Q: What does DFT (PBEsol) give for a neutral Co-site vacancy (VCo) (site 3 of 3) in Y₂FeCo₃Si₄ (yttrium iron cobalt silicide) (P-4m2) (40-atom cell, from the pure elements)?
A: The energy of formation is 1.95 eV.